First-principles data

| crystal | functional | length of the new molybdenum–sulfur bond in the first reaction product [Å] | Mayer bond order of the new Mo-S bond in the first product | partial atomic charge (Hirshfeld) on Mo in product 1 [e] | H-Cl bond length in the second product (bond formed by the reaction) [Å] | Mayer bond order of the second product's new hydrogen–chlorine bond |
|---|---|---|---|---|---|---|
| gas-phase proton-transfer reaction MoCl$_{4}$ + CH$_{3}$SH → Mo(CH$_{3}$S)Cl$_{3}$ + HCl | ωB97X-D3(BJ) | 2.24 | 1.32 | 0.56 | 1.28 | 0.99 |